Calculated properties

Formula & Space group & Theory & Energy of formation [eV per atom] \\
\hline
Hf3NiRhAuAl3 & P-6 & r2SCAN & -0.8 \\
CaPdF6 & R-3m & r2SCAN & -2.5 \\
Cr3As & Pm-3n & r2SCAN & 0.1 \\
Pd5SnGe & P4/mmm & r2SCAN & -0.5 \\
Mn2CuGa4 & I4/mmm & r2SCAN & -0.1 \\
LiDyP4O12 & C2/c & r2SCAN & -2.7 \\
Cs2CeSnSe4 & P2/m & r2SCAN+rVV10 & -1.4 \\
RaSc2Si3O10 & P21/m & r2SCAN & -3.4 \\
CaNi2Sn & P63/mmc & r2SCAN & -0.3 \\
CaAsO2I & P21/m & r2SCAN & -1.9 \\
RbCuPdSe5 & P21/m & r2SCAN & -0.5 \\
Ac2SeO6 & Fm-3m & r2SCAN & -2.5 \\
Cs2Tl3Br5 & C2/m & r2SCAN+rVV10 & -1.3 \\
La2MgSnN & P4/mmm & r2SCAN & -1.0 \\
CsBaRhO3 & C2/m & r2SCAN & -1.7 \\
Zr4GeTe5 & C2/m & r2SCAN+rVV10 & -1.0 \\
Y4MgZn2Ga & R-3m & r2SCAN & -0.4 \\
Cs2Pd2USe4 & C2/m & r2SCAN+rVV10 & -1.1 \\
Cs2NaTlSb2 & Ibam & r2SCAN+rVV10 & -0.5 \\
CeUZn2Sb2O2 & P4mm & r2SCAN & -1.7 \\
Lu3PO3 & C2/m & r2SCAN & -3.2 \\
Zn2Ga8Al3 & Cmmm & r2SCAN & 0.1 \\
ordered LaIn1.5Al0.5 & Fmmm & r2SCAN & -0.6 \\
La8Sn5Te & I-4 & r2SCAN & -1.0 \\
Rb2PbZnO4 & I-4 & r2SCAN & -1.4 \\
N2O4 & P21/c & r2SCAN+rVV10 & -0.2 \\
Tl2ZnNp3O12 & P-1 & r2SCAN+U & -2.2 \\
Ti2BiN & P63/mmc & r2SCAN & -1.0 \\
TlPbCuBr4 & P21/m & r2SCAN+rVV10 & -0.8 \\
KTl2SbBr6 & R3 & r2SCAN+rVV10 & -1.0 \\
ordered NiGe0.5Si0.5 & Pmc21 & r2SCAN & -0.3 \\
Mg2ScCr3Se8 & R-3m & r2SCAN & -1.2 \\